Compound, Symmetry, Method, Density [g cm⁻³], Energy relative to competing phases [meV atom⁻¹], Cohesion energy [eV/atom]
Mg₂SnGeP₄, "I4̄, tetragonal", r2SCAN, 3.21, 7, 3.42